Calculated properties

Al5As2N2P [#160] | DFT-PBEsol | formation energy -0.51 eV/atom
ReSiZr [#189] | DFT-HSE06 (remark: doubtful: it includes the strain energy of another functional's geometry) | formation energy -0.92 eV/atom
Br4LiNaRb2 [#99] | WC | formation energy -1.72 eV/atom
Al4PtSi [#123] | r²SCAN+rVV10 | formation energy -0.50 eV/atom
CuIn3Sb2Te2 [#115] | SOGGA | formation energy -0.09 eV/atom
BaLa2Se3 [#164] | DFT (LDA) | formation energy -2.06 eV/atom
NbTi2Zn [#225] | DFT (LDA) | formation energy -0.08 eV/atom
Al3InSe4 [#221] | DFT-HSE06 | formation energy -0.41 eV/atom